Calculated properties

DFT-PBEsol run on Ti3As (I-4), Ge atom occupying an As lattice site, 12.5% Ge finished: DOS within ~0.4 eV of E_F = 0.924 states/eV per atom
DFT-PBEsol run on VRuGa (I4mm), Mo atom occupying a vanadium lattice site, 1 in 9 finished: DOS within ~0.4 eV of E_F = 0.620 states/eV per atom
DFT-PBEsol run on Mn2Pd3Ag6 (C2/m) finished: DOS within ~0.4 eV of E_F = 0.399 states/eV per atom, DOS spin polarization near E_F = -27.85 %, maximum site-projected spin moment = 4.059 μB
DFT (r2SCAN) run on CrAl2 (Cmcm) finished: DOS within ~0.4 eV of E_F = 0.317 states/eV per atom, maximum site-projected spin moment = 2.405 μB
DFT (LDA) run on Sc4GeTe3 (Cmmm), I atom occupying a Te lattice site (site 2 of 2), 1 in 12 finished: DOS within ~0.4 eV of E_F = 0.544 states/eV per atom
DFT-PBEsol run on Sc3Ru2Cu (P4/mmm) finished: DOS within ~0.4 eV of E_F = 0.540 states/eV per atom
DFT-PBEsol run on Y2Pd6B (Fm-3m), neutral Pd-on-Y antisite defect, 36-atom cell finished: DOS within ~0.4 eV of E_F = 0.399 states/eV per atom
LAK run on MAX-phase Ti2CGe, neutral C interstitial, 32-atom cell finished: DOS within ~0.4 eV of E_F = 0.373 states/eV per atom
hybrid DFT (HSE06) run on orthorhombic WB finished: DOS within ~0.4 eV of E_F = 0.305 states/eV per atom
hybrid DFT (HSE06) run on BaScV2O8 (P-3m1), neutral Ba interstitial, 36-atom cell finished: DOS within ~0.4 eV of E_F = 0.218 states/eV per atom, DOS spin polarization near E_F = -34.14 %, net spin magnetisation per cell = 1 μB, maximum site-projected spin moment = 0.227 μB
HISS run on IrNi3Ge2 (Pmc21) finished: DOS within ~0.4 eV of E_F = 0.215 states/eV per atom
hybrid DFT (HSE06) run on NiAs-type AlP, Li atom occupying an Al lattice site, 1 in 18 finished: DOS within ~0.4 eV of E_F = 0.228 states/eV per atom